Computed values

According to the learned potential PET-MAD, at its own relaxed structure and not DFT's, Sr2AgGaI (space group R3m) has a volume in a learned potential, at its own relaxed structure of 32.11 Å³ per atom, a formation energy in a learned potential, at its own relaxed structures of -0.954 eV per atom and an energy above rivals in a learned potential, at its own relaxed structures of -17 meV per atom.